Calculated properties

With r2SCAN+rVV10, we obtain for monoclinic Tl$_3$PuSb$_2$Se$_6$ (#12) an avg. Bader vol. (Tl) of 30.5 Å3, an avg. Bader vol. (Pu) of 21.9 Å3, an avg. Bader vol. (Sb) of 22.4 Å3 and an avg. Bader vol. (Se) of 31.3 Å3.